Calculated properties

## gaseous RhCp(C2H4), name: (cyclopentadienyl)(ethylene)rhodium
G0W0@ωB97X-D3(BJ)//ωB97X-D3(BJ) results
remark: not checked against measurements
binding energy of the occupied level numbered 1 from the HOMO, degenerate sets counted once: 6.9 eV
binding energy of the occupied level numbered 2 from the HOMO, degenerate sets counted once: 7.8 eV
binding energy of the occupied level numbered 3 from the HOMO, degenerate sets counted once: 8.4 eV
binding energy of the occupied level numbered 4 from the HOMO, degenerate sets counted once: 8.6 eV
binding energy of the occupied level numbered 5 from the HOMO, degenerate sets counted once: 9.4 eV
binding energy of the occupied level numbered 6 from the HOMO, degenerate sets counted once: 10.2 eV

## gas-phase silylation Ni(dmap)2 + Si2H6 → Ni(SiH3)(dmap) + SiH3OCH(CH2N(CH3)2)(CH3), dmap: 1-dimethylamino-2-propoxide
transition-state theory with Eckart tunneling on r2SCAN-D4//ωB97X-D3(BJ) results
remark: not checked against measurements; part of the path wasn't followed, so the barrier may be higher; needs a change of spin, so may be far slower; another path, which needs no crossing of spins, may set the rate
log10 of the triplet-channel high-pressure limiting rate coefficient in cm³ molecule⁻¹ s⁻¹ at 100 °C: -19.5
log10 of the triplet-channel high-pressure limiting rate coefficient in cm³ molecule⁻¹ s⁻¹ at 200 °C: -18.5
log10 of the triplet-channel high-pressure limiting rate coefficient in cm³ molecule⁻¹ s⁻¹ at 300 °C: -17.9
log10 of the triplet-channel high-pressure limiting rate coefficient in cm³ molecule⁻¹ s⁻¹ at 400 °C: -17.4

## non-crystalline In-Ga oxide of metal composition In:Ga = 2:1, O atom (bonded to 2 In and 1 Ga; 2.86 Å from the defect) at interstitial H (charge -1; as a hydroxyl; nearest metals In at 2.5 Å, Ga at 2.6 Å, In at 2.6 Å, In at 2.7 Å and In at 3.3 Å)
HSE06 on r2SCAN geometries results
remark: such values missed their lab check; a learned potential made the glass; metals trap two of the electrons, and in HSE06 such forms are almost never as stable as charge +1
¹⁷O C_Q: 4.61 MHz

## HfO2(001) (monoclinic, hydroxylated, bridging OH at 7.6 nm⁻²), C atom (in C4HF6; bonded to 2 F and C, and to O of the surface) of reacted hexafluorobutadiene (turned into C4HF6 (with H from the slab, on Hf and O)), coverage = 0.95/nm2
r2SCAN+rVV10 results
remark: other products may be lower
minimum bond distance r_min(C–F): 1.36 angstrom
longest C–F bond length: 1.38 angstrom
d_C-C: 1.53 angstrom
C–O bond length to the surface: 1.34 angstrom
height along the surface normal, measured from the adsorbate-free slab's topmost heavy atom: 1.2 angstrom

## one Sc atom on free-standing monolayer h-BN with a four-atom hole (one N and its three neighbours) whose 6 rim atoms are replaced by O
rev-vdW-DF2 on r2SCAN+rVV10 geometries results
remark: the same calculation in r2SCAN+rVV10 missed its lab check
E_ads at the most favorable site, referenced to the isolated atom, positive for binding: 1.65 eV
energy at the penetration transition state, referenced to the free atom: -1.50 eV
energy relative to an adatom on the pristine sheet at its deepest site: -1.11 eV
ΔE_TS for passing through the sheet (ref. adatom on pristine sheet): -0.96 eV

## reaction chd* → cyclo[CH2CHCHCHCHCH]* + H* on Ir(111) precovered with 2.5 Me-amd per nm², 1.61 nm² cell, Me-amd: N,N'-dimethylacetamidinate, chd: 1,3-cyclohexadiene
harmonic transition-state theory on RPBE//rev-vdW-DF2 results
remark: may be too fast, as any rise to the separated fragments isn't counted; the reactant is unbound in this method, so this means little
200 °C forward rate constant, log10(k/s⁻¹): 4.2
300 °C forward rate constant, log10(k/s⁻¹): 5.7
400 °C forward rate constant, log10(k/s⁻¹): 6.8

## atomic H adlayer on the Si-terminated ZrSi2(021) surface, axes c < a < b, 9.8 H atoms/nm²
r2SCAN+rVV10 on rescaled rev-vdW-DF2 geometries results
remark: the same calculation in rev-vdW-DF2 missed its lab check on pure metals
mean adsorption energy per adsorbed H atom w.r.t. ½ H2 in the gas phase, negative if exothermic: -0.22 eV

## thermal ALD of CuAl on Al/Cu-terminated η2-CuAl(001) (axes b < c < a) from [CuCl]3, then Al(CH3)2Cl, then H2, doses: 10 Pa for 2 s then 100 Pa for 10 s then 100 Pa for 10 s, with 5 s purges
a mean-field microkinetic model on RPBE//rev-vdW-DF2 (worse than guessing on published processes) results
remark: this model missed its lab check; growth may be false or begin too cold, as the functionals may put it too far downhill; growth from the precursor alone may be false; saturation is unsure, as dense layers rebuild the surface; self-limited growth, off the film's composition
net Al GPC at 100 °C: 0.00 atoms/nm²
net Cu GPC at 100 °C: 7.8 atoms/nm²
net Al GPC at 200 °C: 0.00 atoms/nm²
net Cu GPC at 200 °C: 5.1 atoms/nm²

## O interstitial near the m-ZrO2(001)/a-SiO2 interface, 3.6 Å into the monoclinic ZrO2 from interface 1, bonded to 1 O + 3 Zr at charge +2, bonded to 3 Zr at charge -2
HSE06 hybrid DFT results
remark: one site in one model; a metastable level; the defect moves or rebonds away from this site; its depth differs with its charge; this method missed its lab check; includes rebonding
vertical charge-transition level from +1 to 0, measured from the m-ZrO2 valence-band maximum: 2.66 eV
energy gained by relaxing the defect in charge state 0 from the geometry of charge state +1: 1.61 eV
mass-weighted structural difference between the equilibrium geometries in charge states +1 and 0: 13.1 amu^½ Å

## MoO2Cl2(a) → MoO2Cl(a) + Cl(a) on Si-terminated Mo3Si(110) predosed to a coverage of 11.8 O atoms/nm², periodic surface cell of 1.35 square nanometres
harmonic transition-state theory on RPBE//rev-vdW-DF2 results
remark: the surface itself rearranges; the layer rearranges into a higher form than its reference, and a lower one may exist; it may split as it lands; the layer has a lower arrangement that the search missed; the reactant is unbound in this method, so this means little
200 °C forward rate constant, log10(k/s⁻¹): 4.3
300 °C forward rate constant, log10(k/s⁻¹): 5.7
400 °C forward rate constant, log10(k/s⁻¹): 6.6

## deprotonation of [Cr(C2H5O7P2)(H2O)4] to [Cr(C2H5O7P2)(OH)(H2O)3]⁻ and H⁺ in aqueous solution, ligand, in any protonation state: 1-hydroxyethane-1,1-diphosphonate
ωB97M-V/SMD//B3LYP-D4 with no outer waters and a literature proton hydration energy results
remark: this method missed its lab check; the method's mean absolute error on like measurements is 4.1 log units
acid dissociation exponent at 25 °C: 3.1
Δ_rG⦵(25 °C): 17.5 kJ/mol

## O vacancy in the interfacial region between an amorphous Al2O3 film and the ZnO(11-20) substrate, Al2O3 (amorphous), 2.1 Å in from interface 1, site with aluminum coordination 3, μ_e at the ZnO valence band top, energy referred to O2 molecules
HSE06 hybrid DFT results
remark: one site in one model; not checked against measurements
formation energy for a defect charge of 0: 6.25 eV

## NbN [P-6m2], Ni migration by the vacancy mechanism, on Nb's site, paired with a vacancy of Nb
r2SCAN meta-GGA results
remark: not checked against measurements; activation energies built on it missed their lab check
migration energy in the (001) plane: 2.30 eV
upper-bound activation energy for migration in three dimensions: 3.49 eV
E_saddle,max (solute hops) − E_min (solute–vacancy pair): 1.26 eV

## bare Nb(110), ordered monolayer of the phosphonic acid C18H39O3P (R-PO(OH)2 → RPO3H* + ½ H2, R = octadecyl), 3.72 molecules per nm², 2 per cell
r2SCAN+rVV10 on rev-vdW-DF2 geometries results
remark: not checked against measurements
energy of reaction per attached molecule starting from the unfunctionalised substrate and the gas (negative if downhill): -4.84 eV
bare-substrate work function: 4.68 eV

## non-crystalline In-Ga oxide of metal composition In:Ga = 1:2, In atom (neighbours O at 2.10, 2.19, 2.20, 2.26 and 2.30 Å; H at 1.80 Å; nearest metal Ga at 3.03 Å; 1.8 Å from the defect) at an O vacancy with one H 2.3 Å away (charge -1; as H on metal; the missing O was bonded to 1 In and 3 Ga; the metals nearest to the vacant site are Ga at 1.6 Å, Ga at 1.7 Å, Ga at 2.3 Å, In at 2.7 Å and Ga at 3.3 Å)
HSE06 ΔSCF on r2SCAN geometries results
remark: not checked against measurements; a learned potential made the glass; metals trap two of the electrons, and in HSE06 such forms are almost never as stable as charge +1; without the cell's charged background, about 0.2 eV higher per unit of positive charge
In 3d core-level binding energy shift relative to the In average in the defect-free film: -0.47 eV

## Ge, substitutional Mg, at the measured lattice, charge -1, spin 1/2, about Cs symmetry, nucleus: Ge with 4 Ge at 2.42 to 2.45 Å, 2.42 Å from the atom with the most spin
HSE06 hybrid DFT results
remark: not fully relaxed; probably depends on the cell's size; sensitive to the k-mesh; the isotropic part lacks core polarization
germanium-73 hyperfine tensor eigenvalue closest to zero: 0.70 MHz
⁷³Ge A-tensor principal component (second largest in magnitude): 3.23 MHz
principal ⁷³Ge HFCC of greatest magnitude: 3.86 MHz

## non-crystalline In-Zn oxide of metal composition In:Zn = 5:1, O atom (neighbours In at 2.08 Å (which has 5 O), In at 2.14 Å (5 O), In at 2.20 Å (6 O), Zn at 2.28 Å (5 O); 3.66 Å from the defect) at an O vacancy holding two H (charge 0; as two H on metals; the missing O was bonded to 3 In; nearest metals In at 1.8 Å, In at 2.2 Å, In at 2.3 Å, In at 3.1 Å and In at 3.3 Å)
HSE06 ΔSCF on r2SCAN geometries results
remark: not checked against measurements; a learned potential made the glass; includes a lasting rearrangement of the glass
O 1s core-level binding energy shift relative to the O average in the defect-free film: -0.31 eV

## bare Al(111) substrate, ordered monolayer of the phosphonic acid C2H7O3P (R-PO(OH)2 → RPO3H* + ½ H2, R = ethyl)
optB88-vdW on rev-vdW-DF2 geometries results
remark: this kind of calculation missed its lab check
packing density with the lowest energy per molecule among 3.63, 4.15 and 4.84: 3.63 molecules/nm²

## F at the Σ5(001) twist GB in fcc Cu, solute concentration per unit boundary area: 1.56 nm⁻²
RPBE results
remark: the same calculation in r2SCAN missed its lab check
min. E_seg, E(most stable segregation site) − E(most stable site in bulk Cu): -0.64 eV

## Sr adatom on free-standing 1L 1H-MoS2 with one top-face S atom exchanged for O
HSE06+rVV10 on r2SCAN+rVV10 geometries results
remark: the same calculation in r2SCAN+rVV10 missed its lab check; may not be converged
E_ads at the most favorable site, referenced to the isolated atom, positive for binding: 2.65 eV
energy at the penetration transition state, referenced to the free atom: 4.91 eV
energy relative to an adatom on the pristine sheet at its deepest site: -1.07 eV
ΔE_TS for passing through the sheet (ref. adatom on pristine sheet): 6.49 eV

## intermetallic PtAl2 [Fm-3m, cubic], K at the Al position
r2SCAN meta-GGA results
net Bader charge of potassium: 0.61 e
K magnetic moment: 0 Bohr magnetons
V_rel: 16.2 Å³
closest K-Pt contact: 2.78 angstrom
closest K-Al contact: 3.09 angstrom

## clean Si(111)-2x2, adatom model, reaction GeH3C4H9(g) → GeH2C4H9* + H* (dissociative adsorption; GeH2C4H9 goes to the Si adatom and H to the Si rest atom) at an adatom and the nearest rest atom (bare Si and bare Si), 1.54 nm² simulation cell
r2SCAN+rVV10 results
transition-state interatomic distance of the Ge–Si bond made in the reaction: 2.95 angstrom
transition-state interatomic distance of the H–Si bond made in the reaction: 1.91 angstrom
d(Ge–H) at the TS (bond cleaved): 1.73 angstrom
minimum possible magnitude of the imaginary frequency at the saddle point: 703 cm-1

## reaction Mo((CH3)3CN)2Cl2* → Mo((CH3)3CN)2Cl* + Cl* on Mo(110) precovered with 2.3 (CH3)3CN per nm², periodic surface cell of 1.75 square nanometres
rev-vdW-DF2 results
remark: this method missed its lab check on clean surfaces' barriers; it may split as it lands; the saddle has no imaginary mode on a rigid slab
E_TS − E_IS, with the adsorbed reactant as initial state: 0.17 eV

## Co [P63/mmc], F trapped at a vacancy, ferromagnetic, F next to 9 Co
RPBE results
F LVM energy (lowest of 3 modes, fixed host): 18 meV
second-lowest of the three local vibrational mode energies of F (host atoms fixed): 18 meV
highest vibrational mode energy ħω of F (host atoms fixed): 25 meV

## HfSiO4 [I4_1/amd, tetragonal], B at the Si position complexed with a Si-on-Hf antisite, charge -2, Cs symmetry, local vibrational mode: the highest of 3, in a phonon gap
PBEsol at r2SCAN's lattice results
remark: its lab check passed, but had no case like this
harmonic wavenumber: 813 cm-1

## Ga-terminated GaAs(001) capped with Al2O3, Ga dangling bond (backed by two As and one O) with Mg in place of the Ga (charge +2; 0.2 Å into the amorphous Al2O3 from the interface; nearest its centre are Mg at 0.0 Å, O at 1.9 Å and O at 2.0 Å) in a stack
PBEsol on HSE06 geometries results
remark: atoms' shifts narrowly missed their lab check; one small model of the interface; includes a wider rearrangement of the stack; atoms move off their sites; the defect has rebonded away from its first site
defect-induced initial-state Al 2p core-level shift for one atom 3.1 Å from the defect center: 0.95 eV
defect-induced initial-state Al 2p core-level shift for one atom 3.3 Å from the defect center: 1.35 eV
defect-induced initial-state Ga 2p core-level shift for one atom 3.4 Å from the defect center: 0.29 eV
defect-induced initial-state Al 2p core-level shift for one atom 3.5 Å from the defect center: 0.33 eV
defect-induced initial-state O 1s core-level shift for one atom 3.5 Å from the defect center: 0.72 eV
defect-induced initial-state O 1s core-level shift for one atom 3.6 Å from the defect center: 0.55 eV

## MoS2 (2H, freestanding monolayer, 4% biaxial tension) with Ti in place of one Mo atom
r2SCAN+rVV10 results
remark: not checked against measurements
E_f(q = 0), μ_Ti = μ(hcp Ti), μ_Mo = μ(bcc Mo): -1.00 eV

## (101) surface of α-cristobalite SiO2 with 4.9 Q³ silanols/nm², band of the rock of CH3 bonded to Si (mixed with the antisymmetric Si-C stretch of CH3 bonded to Si; the 2nd highest in wavenumber of 3 such; 2 modes per cell) at the reacting site before the step O-SiMe3* + AlMe2(OiPr) → O-AlMe(OiPr)* + SiMe4 (earlier: SiMe3(NMe2) binds at O-H and loses NMe2 as HNMe2), slab model with a cell area of 1.6 nm²
r2SCAN+rVV10 results
remark: such values missed their lab check in r2SCAN+rVV10
position of the band's lowest-lying mode in the harmonic approximation: 758 cm-1
maximum harmonic wavenumber among the band's modes: 767 cm-1

## monolayer GaS on a polar monolayer of α-In2Se3-type Ga2Te3, 2×2 on √3×√3 cells, rotated by 30°, the polar layer strained to fit, the polar layer's dipole away from GaS, which lies on its sixfold side
r2SCAN+rVV10 results
remark: not checked against measurements
E_CBM(GaS) − E_CBM(polar layer): 1.252 eV
conduction-band minimum (CBM) energy of GaS, with the vacuum level below the polar layer set to zero: -2.905 eV

## reaction Ti(N(CH3)2)3(Cp)* → Ti(N(CH3)2)3* + (Cp)* on Si-terminated C54-TiSi2(111) precovered with 7.7 CH3 per nm², periodic surface cell of 1.82 square nanometres
r2SCAN+rVV10//rev-vdW-DF2 results
remark: the same calculation in rev-vdW-DF2 missed its lab check on clean surfaces' barriers; the surface itself rearranges; only an estimate, as no saddle converged
E_TS relative to the gas-phase reactant: 1.56 eV

## Ru(acac)2(CO)2* → Ru(CH3C(O)CHC(CH2)O)(acac)(CO)2* + H* step on Ru(0001) with 5.7 NH per 100 Å² preadsorbed, 1.59 nm² cell, acac: acetylacetonate
optB88-vdW//rev-vdW-DF2 results
remark: the same calculation in rev-vdW-DF2 missed its lab check on clean surfaces' barriers
E_TS − E_IS, with the adsorbed reactant as initial state: 0.27 eV
transition-state destabilisation relative to the clean surface, both energies referenced to the gas (positive = less stable): 0.66 eV

## S out-diffusion at Al-terminated Al3Ta(110), 1.4 S/nm², subsurface (2.15–5 Å) → surface, most stable sites
BEEF-vdW on rescaled rev-vdW-DF2 geometries results
remark: not checked against measurements; metastable, as a structure with a displaced host atom lies over 1 eV lower; the saddle leads to a state with a displaced host atom; not the effective barrier, as the route passes a lower minimum that would trap the atom
E_TS − E_IS without zero-point energy: 0.67 eV